r2SCAN ΔSCF on r2SCAN+rVV10 geometries gives a C atom (in C8H26N4Zr; bonded to 3 H and N; one of 8 alike) of reacted Zr(NMe2)4 (turned into C8H26N4Zr (with H2 from the slab, on O)) on α-cristobalite SiO2(101) with 4.9 Q³ silanols/nm² (coverage 0.61 per nm²) (remark: not checked against measurements; other products may be lower) a ΔBE(C 1s) relative to C bound to 3 H and N in Zr(NMe2)4(g) of 0.39 eV, an initial-state contribution to the C 1s core-level shift relative to C bonded to 3 H and N in gas-phase Zr(NMe2)4 of 0.95 eV and a final-state (screening) part of the C 1s shift (relative to C bonded to 3 H and N in gaseous Zr(NMe2)4) of -0.56 eV.